Simulation summary

Task: estimate the r2SCAN meta-GGA result for CuZn2CoS4 (I-42m).
Answer: volume 18.5 A^3/atom